Calculated properties

formula & symmetry & case & measured & theory & remark & result \\
\hline
Bi2SiO5 & Cmc21 & -1.5% biaxial strain in the (100) plane & unstrained Bi2SiO5 (orthorhombic, Cmc21): static permittivity = 30 & r²SCAN & - & total (electronic + ionic) dielectric constant 34.8 \\
SnAg$_{5}$ & R32 & - & - & HSE03 & - & theoretical VBM–CBM gap 0.00 eV \\
LiCaZrAu & F-43m & - & - & GGA-PBEsol & - & longitudinal sound speed in the polycrystalline material 4.052 km s⁻¹; polycrystalline transverse sound velocity 2.153 km s⁻¹; Debye temperature (elastic) 260.8 K \\
Pb$_{4}$CdTe$_{5}$ & I4/mmm & - & - & PET-OMat-S (machine-learned potential) & without LO-TO splitting & highest optical phonon frequency at Γ 118 1/cm \\
Li$_{2}$BeCl$_{4}$ & I$\bar{4}$2m & - & - & HSEsol & - & lowest ω$_{opt}$(Γ) (< 0 if imaginary) 71.74 1/cm \\
2H-tungsten diselenide & P6$_{3}$/mmc & - & smallest direct gap = 1.71 eV (2H, 77 K, A exciton transition energy, exciton binding not added) & mTASK & - & theoretical lowest direct bandgap 1.706 eV \\
CuRuZr$_{4}$ & Cmmm & - & - & HISS & - & average volume per atom 19.2 Å^3/atom \\
LaAgPt2Zn2 & Cccm & - & - & LDA (VWN) & - & D(E) averaged from about 0.4 eV below to about 0.4 eV above E$_{F}$ 0.450 states/eV per atom \\
CaGeBr$_{4}$ & C2/m & - & - & LDA & - & average volume per atom 28.6 Å^3/atom \\
IrV$_{2}$Ti & P4$_{2}$/mmc & - & - & r²SCAN & - & ΔE$_{f}$ -0.57 eV/atom \\
pyrochlore-type indium disilicate & - & - & - & DD-RSH-CAM & - & theoretical VBM–CBM gap 5.22 eV \\
Pd3Ag & Cmmm & - & - & r2SCAN+D3(BJ)-ATM & - & D(E) averaged from about 0.4 eV below to about 0.4 eV above E$_{F}$ 1.011 states/eV per atom \\
InGeCrF$_{6}$ & P3 & - & - & TM & - & theoretical VBM–CBM gap 2.21 eV \\
Sn$_{2}$PbZnP$_{3}$Sb & P1 & +1% biaxial strain in the (100) plane & - & GGA-PBEsol & without LO-TO splitting & highest optical phonon frequency at Γ 327 1/cm \\
In$_{5}$PAsSb$_{3}$ & Imm2 & - & - & PET-OMAD-S (machine-learned potential) & without LO-TO splitting & highest optical phonon frequency at Γ 280 1/cm \\
AuCu4 & I4/m & - & - & EAM (force field) & - & compression modulus 103 GPa \\